DFT results

α-quartz SiO2, interstitial Ir (Ir_i), spin state with total moment 0 μB for defect charge +3 and 1 μB for defect charge +2, metastable form of the defect at charge +2
functional: r²SCAN
remark: an unsure charge correction; one charge would lose its carrier to a band; this method missed its lab check
(+3/+2) thermodynamic transition level above the valence band edge: -0.49 eV
(+3/+2) thermodynamic transition level below the conduction band edge: 7.10 eV

a-InGaZnO4 at a low density of 5.53 g/cm³, In atom (bonded to 5 O; 2.66 Å from the defect) at interstitial H (charge +1; as a hydroxyl; nearest metals Ga at 2.5 Å, In at 2.7 Å, In at 2.7 Å, In at 2.8 Å and Zn at 3.1 Å)
functional: LAK on r2SCAN geometries
remark: such values missed their lab check, which had only other elements; a learned potential made the glass
C_Q (e²qQ/h) of ¹¹⁵In: 96 MHz

F-terminated m-HfO2(-111) (18.3 F nm⁻²), N atom (bonded to 2 C and Hf, and to Hf of the surface; N-C 1.47 to 1.48 Å, N-Hf 2.30 Å, N-surface Hf 2.45 Å) of intact adsorbed Hf(NMe2)4, surface concentration Γ = 0.76 nm⁻²
functional: r2SCAN on r2SCAN+rVV10 geometries
remark: the surface is metastable, as it has a lower form; a bond of the surface opens
Q_Bader of N (ground state): -1.27 e
Q_Bader of N (final state, incl. core-hole charge): -1.20 e
increase in the adsorbate's Bader electron population with the core hole (an overestimate of the charge transfer): 0.21

clean ruthenium (0001) surface, reaction tBuCOOH → O2CtBu* + H* (by O-H scission; tBuCOOH = pivalic acid), A = 1.01 nm², P = 10 Pa
functional: transition-state theory on optB88-vdW//r2SCAN+rVV10
remark: r2SCAN+rVV10 missed its lab check on sticking probabilities
Arrhenius activation energy referenced to the adsorbed state at 250 °C: 0.27 eV
base-10 logarithm of the unimolecular rate constant from the adsorbed state in s⁻¹ at 250 °C: 10.3
log10(k_−1/s⁻¹) for the reverse step at 250 °C: 0.2
base-10 logarithm of the reactive sticking coefficient, 250 °C: 0.0

the gas-phase ion-pair formation e⁻ + ZrH(NHMe)3 → Zr(NHMe)3⁺ + H⁻ + e⁻
functional: B2GP-PLYP-D3(BJ)//ωB97X-D3(BJ)
remark: not checked against measurements
thermodynamic threshold (T = 0 K): 7.93 eV

gas-phase reaction SiF3(OH) → SiF2(OH) + F
functional: ωB97M-V//PBE0-D3(BJ)
ΔH_diss(298 K) of the bond: 683.1 kJ/mol
ΔG_r at 298 K and 1 bar: 638 kJ/mol
ΔG_r at 500 K and 1 bar: 607 kJ/mol
ΔG_r at 700 K and 1 bar: 576 kJ/mol

CoSi2 [No. 225], randomly placed interstitial C atoms, defect-to-lattice-site ratio 12.1:100, DFT site search used to set the initial position
functional: GGA-PBEsol
remark: the interstitials may not be on their most stable site; the lattice partly rebuilt itself on relaxing; some light atoms bonded to each other; not fully relaxed
typical d_NN(C–C): 3.02 Å
typical separation of C from its nearest Co neighbour: 1.92 Å
typical separation of C from its nearest Si neighbour: 1.82 Å
typical d_NN(Co–Co): 3.67 Å
typical separation of Co from its nearest Si neighbour: 2.23 Å
typical d_NN(Si–Si): 2.54 Å

Si3N4 [P63/m], β-Si3N4-type structure, in tension along [2-1-10], other stresses relaxed
functional: r²SCAN
remark: this method missed its lab check
ideal strength in tension (first peak of the true stress vs. strain curve): 59.9 GPa
ideal strength to Young's modulus ratio: 0.174

substrate-free ZrO2 film 8 cation layers thick, cut parallel to the (001) plane of the monoclinic P21/c crystal, bare surfaces
functional: r2SCAN+rVV10
remark: this method missed its lab check
surface relaxation of the metal-layer spacing d_1,2 compared with the bulk crystal (first layer outermost, mean of both surfaces): 1.7 %
surface relaxation of the metal-layer spacing d_2,3 compared with the bulk crystal (first layer outermost, mean of both surfaces): 1.4 %
surface relaxation of the metal-layer spacing d_3,4 compared with the bulk crystal (first layer outermost, mean of both surfaces): 1.0 %
surface relaxation of the metal-layer spacing d_4,5 compared with the bulk crystal (first layer outermost, mean of both surfaces): 0.9 %

bilayer of H-WSTe (Te-W-S from the bottom) on WSe2 in AbA BcB stacking, stacking written from the bottom layer up, anion sites capitalized, lattice mismatch fully accommodated by strain
functional: HSE06-D3(BJ) on r2SCAN+rVV10 geometries
remark: not checked against measurements
potential step (top vacuum minus bottom vacuum): -1474.0 mV

the gas-phase dissociative electron attachment e⁻ + Cu(dmap)2 → Cu(dmap)⁻ + dmap, dmap: 1-dimethylamino-2-propoxo
functional: r2SCAN-D4//ωB97X-D3(BJ)
remark: not checked against measurements
thermodynamic threshold (T = 0 K): 3.15 eV

Al at the Σ5 (310)[001] symmetric tilt grain boundary in bcc Mo, one solute atom per 0.78 nm²
functional: r²SCAN
remark: only its sign was checked against measurements
change in ideal work of separation per segregant atom, Rice-Wang thermodynamic model, segregant at its most favourable site on either fracture surface (negative if embrittling): -1.09 eV
change in work of separation per area, solute in the most favourable surface site on either side of the fracture: -0.22 J/m2

amorphous In-Ga mixed oxide with a molar In-to-Ga ratio of 1:2, Ga atom (bonded to 5 O; to 4 O without the defect; 3.44 Å from the defect) at an O vacancy holding one H (charge +1; as H on metal; the missing O was bonded to 2 In and 2 Ga; nearest metals Ga at 1.8 Å, Ga at 2.2 Å, In at 2.3 Å, In at 2.7 Å and Ga at 3.5 Å)
functional: r²SCAN
remark: such values missed their lab check; a learned potential made the glass; includes a lasting rearrangement of the glass
gallium-71 quadrupolar coupling C_Q: -18.5 MHz
η (EFG): 0.42

the gas-phase reaction GaH2(NiPr2) → GaH2 + NiPr2
functional: r2SCAN-D4//PBE0-D3(BJ)
remark: not checked against measurements
ΔH_diss(298 K) of the bond: 308.0 kJ/mol

a Ge dangling bond (backed by three O) near the interface of nitrided GeO2 on Ge(001), 5.1 Å into the amorphous GeO2 from interface 1, total charge 0, reaction: Ge• + H2 → Ge-H + H
functional: r²SCAN
remark: one path at one site in one model; a doubtful saddle; no saddle lies above both ends; not checked against measurements
activation barrier in the forward direction: 0.97 eV

Hf(NH2)(HI)I3* on Hf/N-terminated HfN(100)
functional: rev-vdW-DF2
remark: the program warned about an electronic state
net Bader charge of the adsorbate: -0.85 e
adsorption-induced work function shift Δφ for a surface area of 1.03 nm² per adsorbate: 0.24 eV
highest harmonic vibrational frequency of the adsorbate: 3393 cm⁻¹